formula; theory; valence offset (film less substrate) [eV]; conduction offset (film less substrate) [eV]
Ba2TiSi2O8 (100) covered by TiO2 (112) (I4_1/amd); r2SCAN+rVV10 with HSE06 band edges; 1.26; -1.01
TiO2 (110) (P4_2/mnm) covered by RbLuO2 (0001); r2SCAN+rVV10 with HSE06 band edges; 2.17; 3.97